Simulation summary

Crystal, Space group, expt., Functional, Remark, Formation energy [eV per atom]
Cu5In, Cmmm, -, PET-OMAD-S (machine-learned potential), -, 0.02
KNaCa2Br6, R3, -, DFT-PBEsol, -, -2.02
Cs3Rb2CuSb2, R-3m, -, WC, doubtful: it includes the strain energy of another functional's geometry, -0.36
Ir7NiSn3Ge, Cm, -, DFT-PBEsol, -, -0.02
Sb3Te2, R-3m, -, DFT-r2SCAN, -, -0.04
Cd3Hg3MgS7, Cm, -, PET-OMat-S (machine-learned potential), -, -0.53
MgSc2Hf, R-3m, -, SevenNet-0 (machine-learned potential), -, 0.03
Ti2NiP, P21/m, -, N12, -, -1.02
SrTa4O11, P6322, -, DFT (LDA), doubtful: it includes the strain energy of another functional's geometry, -3.36
RuNiCu2, R3m, -, DFT-HSE06, doubtful: it includes the strain energy of another functional's geometry, 0.21
SrScAs, P4/nmm, -, PET-OMAD-S (machine-learned potential), doubtful: it relaxed to a cell whose proportions differ from the given one's by over 8%, -0.94
Al3Cr2, P4132, Cr0.4Al0.6 (alloy): formation enthalpy = -3.6 kcal/mol, SevenNet-0 (machine-learned potential), -, -0.17
Pb2Hg2SeS3, P3m1, -, DFT-HSE06, -, -0.36
In4Sn3O12, P1, -, r2SCAN+rVV10, doubtful: it includes the strain energy of another functional's geometry, -1.95
AlAu3NiPd3, C2/c, -, DFT-PBEsol, -, -0.30
Co2NiRu2Si10, C2/m, -, DFT-PBEsol, -, -0.49
D023 Ag3Mg, -, -, DFT-PBEsol, -, -0.18
HfN2Ti, P63/mmc, -, DFT-PBEsol, -, -1.86
V5S4, I4/m, -, DFT-r2SCAN, doubtful: it includes the strain energy of another functional's geometry, -1.04
LaNiN, P42/mmc, -, DFT-PBEsol, -, -0.92
Zn4SSe2Te, R3m, -, rev-vdW-DF2, doubtful: it includes the strain energy of another functional's geometry, -0.62
SnZr2, Pnma, -, SG4, doubtful: it includes the strain energy of another functional's geometry, -0.59
ZrPt2S2Se4, Cm, -, r2SCAN+rVV10, doubtful: it includes the strain energy of another functional's geometry, -0.84
S3Se2Te3Zr4, Cm, -, r2SCAN+D3(BJ), -, -1.48